Computed values

InScSe3 (#36)
functional: r2SCAN+rVV10
mean electron mass: 0.50 electron masses

Li2Mn5O10 (P-1)
functional: r2SCAN+U
mean electron mass: 3.30 electron masses

V2MgO2F6 (#5)
functional: r2SCAN+U
mean electron mass: 4.70 electron masses

C17H11BCl2F2N2O2 (P-1)
functional: r2SCAN+rVV10
mean electron mass: 8.90 electron masses

PbTlLiCl6 (#163)
functional: r2SCAN+rVV10
mean electron mass: 1.90 electron masses

NbAu3Te2Se2 (#35)
functional: r2SCAN+rVV10
mean electron mass: 0.62 electron masses

ordered Rb0.5Li3.5SiO4 (#12)
functional: r2SCAN
mean electron mass: 0.58 electron masses

Bi2CmO4Br (P4/mmm)
functional: r2SCAN
mean electron mass: 0.28 electron masses

Li4GeTcO6 (#5)
functional: r2SCAN
mean electron mass: 5.40 electron masses

AgFrCl2 (#63)
functional: r2SCAN+rVV10
mean electron mass: 0.35 electron masses

VK2Br5 (#5)
functional: r2SCAN+U+rVV10
mean electron mass: 22.00 electron masses

FeMnF4 (#30)
functional: r2SCAN+U
mean electron mass: 0.53 electron masses